Calculated properties

| compound | case | theory | remark | energy of the parent bulk crystal relative to the bulk monoclinic (P21/c) phase [meV per cation] |
|---|---|---|---|---|
| slab model of the tetragonal HfO2 (001) surface (P42/nmc, free-standing, 6 cation layers) | hkl in the 3.6 × 3.6 × 5.2 Å cell setting, NH-for-O substitution at 1 per 25 Å² on each face | one-shot HSE06 on r2SCAN+rVV10 orbitals and geometries | not checked against measurements | 155.5 |